ScSb3S6 in P21/m, In substituting for Sc, 1 in 4
functional: DD-PBE0
computed widest gap in the density of states around E$_F$: 1.050 eV
computed E$_{LUMO}$ − E$_{HOMO}$: 1.050 eV

NiAs-type NbS in P63/mmc, Te substituting for S, 1 in 18
functional: PET-MAD-S 1.6 (machine-learned potential)
substitutional energy: 2.3 eV

VIr$_3$ in Pm$\bar{3}$m, In$_{Ir}$ defect, 1 of 24 replaced
functional: r2SCAN
density of states N(E) averaged over approximately E$_F$ ± 0.4 eV: 0.640 states/eV per atom

GeSb2SeTe3 in Pm, sheet, 2 layers
functional: TPSS
remark: doubtful
vacuum work function: 5.3 eV

Zn2Sn2P3Sb in C2, Bi substituting for Sb, 1 in 4
functional: HSEsol
computed widest gap in the density of states around E$_F$: 0.996 eV
computed E$_{LUMO}$ − E$_{HOMO}$: 0.996 eV

WAlO$_4$ in Cmmm, La$_{W}$ defect, 1 of 4 replaced
functional: LDA
remark: doubtful: it includes the strain energy of another functional's geometry
substitutional energy: -1.1 eV

Zr$_3$GeO$_8$ in I$\bar{4}$2m, Li$_{Zr}$ defect (8-fold site), 1 of 6 replaced
functional: HSE06
computed widest gap in the density of states around E$_F$: 3.700 eV
computed E$_{LUMO}$ − E$_{HOMO}$: 0.218 eV
total spin moment per cell: 3 μB
largest local magnetic moment (spin contribution): 0.598 μB

Ca$_2$Cu$_3$NiAs$_4$ in P$\bar{4}$m2, Fe$_{Cu}$ defect (4-fold site), 1 of 12 replaced
functional: SevenNet-0 (machine-learned potential)
substitutional energy: 0.1 eV

TaWSe$_4$ in P$\bar{6}$m2, V$_{Ta}^{0}$ defect, 24-atom cell, chemical potentials of the pure elements
functional: LDA
remark: doubtful: it includes the strain energy of another functional's geometry
E$_{form}$: 3.9 eV

(11$\bar{2}$0) ordered Mg$_{0.2}$Zn$_{0.8}$S$_{0.6}$Te$_{0.4}$ surface in R3m, thickness t = 8.0 Å
functional: rev-vdW-DF2
remark: doubtful: it includes the strain energy of another functional's geometry
γ$_{surf}$: 0.3 J/m2

SrMoGeO$_5$ in C2/c
functional: HISS
remark: doubtful
computed widest gap in the density of states around E$_F$: 2.302 eV

Sr2Pb2S2TeSe in Pm
functional: MACE-MPA-0 (machine-learned potential)
alloy formation enthalpy from the R3m parent compounds SrPbSSe and SrPbSTe: 12.43 meV atom⁻¹